compound & system & theory & remark & transition-state energy (relative to the separated reactants) [eV] & activation barrier (from the adsorbed state) [eV] \\
\hline
a-SiO2 with an OH site density of 4.1 sites/nm² & reaction [C6H4N3]* + MoO2Cl2 → Cl* + [C6H4N3]MoO2Cl at a full inhibitor layer of benzotriazole (bound by benzotriazole + OH* → C6H4N3* + H2O; 2.1 per nm²), 1.45 nm² cell & rev-vdW-DF2//r2SCAN+rVV10 & not checked against measurements; an unconfirmed saddle; one patch of a glass that a learned potential made; the slab has a lower form & 0.47 & 1.40 \\